DFT results

TiReSi₄ (space group Cmmm, #65)
functional: r²SCAN
ρ: 7.22 g/cm³
energy above the convex hull of competing phases: 57 meV per atom
cohesive energy of the solid: 5.56 eV atom⁻¹
DOS at E_F: 0.31 per eV per atom